Computed values

Si3N4 (amorphous, surface F: 4.3 nm⁻², surface NH: 4.3 nm⁻²), etch step H(g) → H (on the site's neighbour N), with the surface's Si-N parted (the first reaction of H• near the Si-N back bond of (*N)2SiF2; once the site has reacted with 1 HF), near the site: one N that starts bonded to Si at 1.72, Si at 1.74 and Si at 1.77 Å, 1.16 nm² cell by rev-vdW-DF2//r2SCAN+rVV10 (remark: not checked against measurements; one patch of a glass that a learned potential made; one site of one small amorphous model; the surface is metastable, as it has a lower form) => adsorption energy before reaction (negative if bound) -0.11 eV
BF3 on fluorinated anatase TiO2(101) (5.2 terminal and 5.2 bridging F per nm²), intact molecule, surface coverage 0.86 nm^-2 by HSE06-D3//r2SCAN+rVV10 (remark: not checked against measurements) => adsorption energy (negative if bound) -0.24 eV